Simulation summary

## reaction AlH(CH3)2* → Al(CH3)2* + H* on Al-terminated γ-TiAl(110) precovered with 7.3 I per nm², A = 1.37 nm²
harmonic transition-state theory on rev-vdW-DF2 results
remark: this method missed its lab check on clean surfaces' barriers; the surface itself rearranges; the layer rearranges into a lower form than its reference; an adsorbed state may be short-lived; the layer has a lower arrangement that the search missed; counts from the reactant's rearranged layer; the search may have missed a lower arrangement of the layer; may include a further rebuilding of the surface; the barrier may be too low, as DFT didn't follow the whole path
log10 of the forward rate constant in s⁻¹ (200 °C): 8.4
log10 of the forward rate constant in s⁻¹ (300 °C): 9.1
log10 of the forward rate constant in s⁻¹ (400 °C): 9.6
log10 of the backward rate constant in s⁻¹ (300 °C, per site at unit coverages): 0.6

## non-crystalline In-Zn oxide of metal composition In:Zn = 5:1, In atom (bonded to 6 O; 3.79 Å from the defect) at an O vacancy holding two H (charge 0; as two H on metals; the missing O was bonded to 2 In and 1 Zn; nearest metals Zn at 1.9 Å, In at 2.2 Å, In at 2.4 Å, Zn at 3.2 Å and In at 3.4 Å)
DFT-r2SCAN results
remark: such values missed their lab check, which had only other elements; a learned potential made the glass; the structure isn't a minimum in HSE06
quadrupole coupling C_Q of ¹¹⁵In: 209 MHz
field-gradient asymmetry η: 0.82

## anion-substituted WZ GaN ([P] = 2.08% of anions), unstrained Ga48PN47 supercell
DFT-PBEsol results
remark: not checked against measurements
static permittivity perpendicular to c (at fixed strain): 10.30
static permittivity along c (at fixed strain): 11.42

## substitutional Se on the site of a threefold N with three Ga neighbours, near an interface of SiO2 on polar GaN, 1.0 Å inside GaN from interface 2, SiO2/GaN on the (000-1) N face
DFT-HSE06 results
remark: one site in one model
net spin moment (charge state +1): 1 μB
length of the Se atom's shortest bond, to Ga (charge state +1): 2.421 Å
intrinsic atomic orbital (IAO) charge of the Se atom (charge state +1): 0.19 e
largest Hirshfeld spin of one atom, on Se (charge state +1): 0.37 μB

## SiO2(101) (α-cristobalite, single SiOH: 4.9 nm⁻²), surface O atom (bonded to Si, and to Si of the adsorbate; level with the adsorbate-free surface's top heavy atom) beside the adsorbed product of the step O-SiH(NMe2)2* + O3 → O-SiH(NMe2)(NMeCH2-OOOH)* (earlier: SiH(NMe2)3 binds at O-H and loses NMe2 as HNMe2), at a coverage of 0.61/nm²
PBEsol ΔSCF on r²SCAN+rVV10 geometries results
remark: its lab check passed, but had no case like this; the product may have lower forms
core-level O 1s binding energy (from the vacuum level of the adsorbate-free surface, calibrated to one measured line): 537.77 eV
core-level O 1s binding-energy shift (relative to the substrate's own line): -0.17 eV

## Si(110) with a single fluorine atom chemisorbed on each first-layer silicon atom, etch step (*Si)(*SiF)SiF2 + H2O(g) → (*Si)SiF2(OH) + *SiHF (H2O breaking the Si-Si chain bond; once the site has reacted with 1 F2), in-plane cell area of 1.25 nm²
transition-state theory on r²SCAN+rVV10 results
remark: this method missed its lab check on barriers
log10 of the rate of crossing the barrier in s⁻¹ (from the gas at 1 Torr, per free site, 25 °C): -15.0
log10 of the rate of crossing the barrier in s⁻¹ (from the gas at 1 Torr, per free site, 250 °C): -7.8
log10 of the rate of crossing the barrier in s⁻¹ (from the gas at 1 Torr, per free site, 600 °C): -3.9
log10 of the rate constant of crossing the barrier in s⁻¹ (from the adsorbed state, 25 °C): -12.8
log10 of the rate constant of crossing the barrier in s⁻¹ (from the adsorbed state, 250 °C): -2.3
log10 of the rate constant of crossing the barrier in s⁻¹ (from the adsorbed state, 600 °C): 3.2

## wurtzite GaN, Ca_Ga-Ge_Ga associate, charge +1, spin 1/2, about C1 symmetry, nucleus: Ga with 4 N at 1.92 to 1.96 Å, 1.96 Å from the atom with the most spin, the higher in isotropic coupling's size of 2 such
DFT-HSE06 results
remark: the isotropic part lacks core polarization
principal ⁶⁹Ga hyperfine value (smallest in size): -95.4 MHz
principal ⁶⁹Ga hyperfine value (middle in size): -98.4 MHz
principal ⁶⁹Ga hyperfine value (largest in size): -100 MHz

## In_Si near the interface of an a-SiO2 layer on a-InGaZnO4 (model #2), 0.3 Å into the amorphous SiO2 from interface 1, at a site bonded to 4 O, Fermi level at the VBM of amorphous InGaZnO4, against tetragonal In and Si
DFT-HSE06 results
remark: one site in one model; a hybrid's energy for a metal is a doubtful reference; not checked against measurements
formation energy (charge 0): 6.48 eV
formation energy (charge -1): 7.27 eV